{"formula": "CrSn2", "sg": "I4/mmm", "xc": "DFT (r2SCAN)", "mass density [g/cm³]": 8.640, "mean nearest-neighbor separation [Å]": 2.824, "a-axis length [Å]": 3.494, "unit-cell parameter c [Å]": 9.115, "mean bond length between the Sn site and its 10 nearest neighbours [Å]": 2.943}
{"formula": "yttrium silver gold sulfide (Y2AgAuS4)", "sg": "No. 6", "xc": "DFT (r2SCAN)", "mass density [g/cm³]": 5.394, "mean nearest-neighbor separation [Å]": 2.530, "a-axis length [Å]": 6.619, "length of lattice vector b [Å]": 4.050, "unit-cell parameter c [Å]": 7.031, "lattice angle β of the conventional cell [deg]": 93.85}
{"formula": "W4Rh", "sg": "I4/m", "xc": "DFT (r2SCAN)", "mass density [g/cm³]": 17.84, "mean nearest-neighbor separation [Å]": 2.705, "a-axis length [Å]": 6.996, "unit-cell parameter c [Å]": 3.188, "mean bond length between the Rh site and its 14 nearest neighbours [Å]": 2.915}
{"formula": "lithium yttrium bromide (LiYBr4)", "sg": "No. 12", "xc": "HSE06+D3", "mass density [g/cm³]": 3.777, "mean nearest-neighbor separation [Å]": 2.767, "a-axis length [Å]": 14.74, "length of lattice vector b [Å]": 4.069, "unit-cell parameter c [Å]": 6.923, "lattice angle β of the conventional cell [deg]": 118.4}
{"formula": "potassium thallium gallium selenide (K2TlGaSe6)", "sg": "No. 8", "xc": "DFT (r2SCAN)", "mass density [g/cm³]": 4.635, "mean nearest-neighbor separation [Å]": 2.711, "a-axis length [Å]": 10.35, "length of lattice vector b [Å]": 7.575, "unit-cell parameter c [Å]": 7.591, "lattice angle β of the conventional cell [deg]": 95.70}
{"formula": "In3V2NiSe6", "sg": "P-62m", "xc": "DFT (r2SCAN)", "mass density [g/cm³]": 6.001, "mean nearest-neighbor separation [Å]": 2.592, "a-axis length [Å]": 5.929, "unit-cell parameter c [Å]": 8.897, "average bond length from V to its 6 closest atoms [Å]": 2.491, "average bond length from Ni to its 6 closest atoms [Å]": 2.470}
{"formula": "InB2As3", "sg": "No. 44", "xc": "DFT (r2SCAN)", "mass density [g/cm³]": 5.654, "mean nearest-neighbor separation [Å]": 2.175, "a-axis length [Å]": 3.616, "length of lattice vector b [Å]": 11.00, "unit-cell parameter c [Å]": 5.332, "mean bond length between the In site and its 4 nearest neighbours [Å]": 2.575}
{"formula": "ordered Rb0.5Na0.5ScS2", "sg": "No. 187", "xc": "DFT (r2SCAN)", "mass density [g/cm³]": 3.043, "mean nearest-neighbor separation [Å]": 2.726, "a-axis length [Å]": 3.797, "unit-cell parameter c [Å]": 14.28, "mean bond length between the Na site and its 6 nearest neighbours [Å]": 2.905}
{"formula": "Y2Pt2In", "sg": "Immm", "xc": "DFT (r2SCAN)", "mass density [g/cm³]": 10.32, "mean nearest-neighbor separation [Å]": 2.788, "a-axis length [Å]": 4.553, "length of lattice vector b [Å]": 5.820, "unit-cell parameter c [Å]": 8.290, "mean bond length between the Pt site and its 10 nearest neighbours [Å]": 2.972}
{"formula": "barium magnesium chloride (Ba2MgCl6)", "sg": "No. 189", "xc": "DFT (r2SCAN)", "mass density [g/cm³]": 3.692, "mean nearest-neighbor separation [Å]": 2.967, "a-axis length [Å]": 8.129, "unit-cell parameter c [Å]": 4.021, "mean bond length between the Mg site and its 9 nearest neighbours [Å]": 2.958}
{"formula": "Rb2Cu2HfS4", "sg": "C222", "xc": "hybrid DFT (HSE06)", "mass density [g/cm³]": 4.469, "mean nearest-neighbor separation [Å]": 2.642, "a-axis length [Å]": 5.769, "length of lattice vector b [Å]": 13.51, "unit-cell parameter c [Å]": 5.767, "mean bond length between the Cu site and its 4 nearest neighbours [Å]": 2.426}
{"formula": "AlBP2", "sg": "P-4m2", "xc": "hybrid DFT (HSE06)", "mass density [g/cm³]": 2.636, "mean nearest-neighbor separation [Å]": 2.141, "a-axis length [Å]": 3.483, "unit-cell parameter c [Å]": 10.36, "mean bond length between the P site and its 4 nearest neighbours [Å]": 2.177}